{"compound": "orthorhombic Hf3SnO8", "space_group": "Cmmm", "method": "PBEsol", "formation enthalpy [eV/atom]": -3.09}
{"compound": "monoclinic Cu3In2GaO6", "space_group": "C2/m", "method": "PBEsol", "formation enthalpy [eV/atom]": -1.23}
{"compound": "tetragonal Sr2HfTiO6", "space_group": "P4/mmm", "method": "PBE", "formation enthalpy [eV/atom]": -3.20}
{"compound": "orthorhombic IrCu2NiAl4", "space_group": "Pmm2", "method": "PBE", "remark": "doubtful: it includes the strain energy of another functional's geometry", "formation enthalpy [eV/atom]": -0.48}
{"compound": "hexagonal BaGa5", "space_group": "P6/mmm", "method": "PBE", "formation enthalpy [eV/atom]": -0.30}
{"compound": "In7GaGeSe7", "space_group": "P3m1", "method": "PET-MAD-S 1.6 (machine-learned potential)", "remark": "doubtful: it includes the strain energy of another functional's geometry", "formation enthalpy [eV/atom]": -0.49}
{"compound": "tetragonal MgRhGe3", "space_group": "I4mm", "method": "PBEsol", "formation enthalpy [eV/atom]": -0.25}
{"compound": "cubic Rb4Ni3ZnF12", "space_group": "Im-3m", "method": "PBE+U", "formation enthalpy [eV/atom]": -2.68}
{"compound": "rhombohedral Pb4MgSe3Te2", "space_group": "R3m", "method": "PW91", "remark": "doubtful: it includes the strain energy of another functional's geometry", "formation enthalpy [eV/atom]": -0.60}
{"compound": "NiGeAs", "space_group": "F-43m", "method": "LDA", "formation enthalpy [eV/atom]": -0.18}
{"compound": "hexagonal tungsten disilicide", "method": "WC", "formation enthalpy [eV/atom]": -0.34, "experiment": "WSi2 (MoSi2-type, C11b, I4/mmm): formation enthalpy = -92 kJ/mol (298 K)"}
{"compound": "cubic ScPb2TaSe6", "space_group": "Fm-3m", "method": "MACE-MPA-0 (machine-learned potential)", "formation enthalpy [eV/atom]": -0.62}